Simulation summary

- B1 MgO, Pt at the Mg position (Pt_Mg), defect charge of +2: DFT (PBEsol) Pt self-force constant (same in all directions) 43.3 eV/Å²
- polar orthorhombic HfO2 (space group 29) with cation-site Mg at 6.25% and compensating O vacancies on 3.12% of the O sublattice, (111)-oriented film, ε = 0% (biaxial), one Hf30Mg2O62 special quasirandom structure, monodomain, x1 along the long cell axis, x3 along P referenced to fluorite: r2SCAN meta-GGA (remark: not checked against measurements) e33 -0.87 C/m2, e31 -1.18 C/m2, e32 -1.10 C/m2, e15 -0.11 C/m2, e24 0.58 C/m2
- the reaction Ru(tmm)(CO)3* → Ru(CO)3* + tmm* on Ru(0001) precovered with 1.9 tmm per nm², 1.59 nm² cell, tmm: trimethylenemethane: rev-vdW-DF2 (remark: DFT didn't follow the whole path) stretched Ru-C bond length in the TS geometry (bond breaking) 3.04 angstrom, magnitude of the imaginary vibrational wavenumber at the saddle point, slab kept rigid 157 cm-1, Q_ads^TS (Bader, net) -1.47 e, ZPE correction to the forward barrier -0.08 eV
- W in Im-3m, H interstitial at the (112) CTB: r2SCAN meta-GGA (remark: not checked against measurements) E_seg at the most favorable fault site, negative for attraction to the fault -0.605 eV
- amorphous Si3N4 with 4.3 NH2 and 4.3 NH per nm², reaction [C2H2N3]* + MoO2Cl2 → Cl* + [C2H2N3]MoO2Cl at a full inhibitor layer of 1,2,4-triazole (bound by triazole + NH2* → C2H2N3* + NH3; 3.4 per nm²), 1.16 nm² cell, gas at 10 Pa: transition-state theory on optB88-vdW//r2SCAN+rVV10 (remark: not checked against measurements; an unconfirmed saddle; its edge-sharing tetrahedra may be unusually reactive; one patch of a glass that a learned potential made; the slab has a lower form; with estimated vibrations) log10(k/s⁻¹) from the adsorbed state at 400 °C -0.7
- otherwise hydrogen-covered silicon (001)-(2×1) surface with SB steps in the nonrebonded configuration, reaction SiH3CH3(g) → SiH2CH3* + H* (dissociative adsorption) at two neighbouring atoms of a step's edge (bare Si and bare Si), A = 4.73 nm² per surface cell: r2SCAN+rVV10 (remark: this method missed its lab check on barriers; a spin crossing wasn't calculated) Ea from the adsorbed state 0.15 eV, TS energy vs. separated reactants -0.12 eV, reverse activation barrier Ea(rev) 2.25 eV, overall reaction barrier, maximum energy rise from any state to a subsequent state 0.15 eV
- low-density non-crystalline InGaZnO4 (mass density 4.75 g/cm³), O atom (bonded to 3 In; 3.47 Å from the defect) at an O vacancy (charge +2; the missing O was bonded to 2 In and 1 Ga; nearest metals Ga at 1.7 Å, In at 2.5 Å, In at 2.7 Å, Zn at 3.1 Å and In at 3.4 Å): r2SCAN meta-GGA (remark: not checked against measurements; a learned potential made the glass; without the cell's charged background, about 0.2 eV higher per unit of positive charge; with the core hole its sign may differ) initial-state contribution to the O 1s binding energy shift from the average over O atoms in the defect-free film 0.05 eV, initial-state O 1s core-level binding energy shift relative to the same atom in the defect-free structure 0.35 eV
- amorphous indium gallium zinc oxide with an atomic ratio of In:Ga:Zn = 3:1:1, O atom (bonded to 2 In and 2 Zn; 3.09 Å from the defect) at interstitial H (charge -1; as H on metal; nearest metals In at 1.8 Å, Zn at 1.9 Å, Ga at 2.7 Å, In at 2.9 Å and In at 3.3 Å): LAK on r2SCAN geometries (remark: such values missed their lab check; a learned potential made the glass; usually not the lowest form at this charge) oxygen-17 quadrupolar coupling C_Q 2.87 MHz
- amorphous TiO2 with 4.1 OH per nm², reaction O-H* + HfCl4 → O-HfCl3* + HCl at a full inhibitor layer of bis(dimethylamino)dimethylsilane (bound by SiMe2(NMe2)2 + H* → SiC4H12N* + C2H7N; 2.0 per nm²), 1.46 nm² cell: rev-vdW-DF2//r2SCAN+rVV10 (remark: not checked against measurements; from a constrained structure, not a true saddle; one patch of a glass that a learned potential made; the products lie above the transition state) apparent activation energy relative to the separated reactants -0.44 eV, transition-state energy difference between the inhibited and uninhibited surfaces (inhibited − uninhibited, each at its best site) 0.74 eV
- α-Al2O3 in R-3c, O interstitial (O_i), M_tot = 0 μ_B at q = 0, M_tot = 1 μ_B at q = -1: DD-r2SCAN (remark: a lower electronic state was found; one charge is never the lowest (negative U); such barriers missed their lab check, and real ones can be far lower) classical hole capture barrier at charge -1 from the configuration coordinate diagram 0.92 eV
- polar orthorhombic Hf0.5Zr0.5O2 (space group 29) with cation-site Y at 6.25% and compensating O vacancies on 1.56% of the O sublattice, film constrained in plane to the (001) net of the polar phase, biaxially strained by 0%, own lowest-energy orientation, alloy modeled by one Hf15Zr15Y2O63 SQS: r2SCAN+rVV10 ECN(O) 3.4, average first-shell bond length of O 2.140 angstrom
- gas-phase dissociative ionization e⁻ + GaMe(nBu) → GaMe⁺ + nBu + 2 e⁻: r2SCAN-D4//ωB97X-D3(BJ) (remark: not checked against measurements) thermochemical reaction threshold ΔE(0 K) 8.98 eV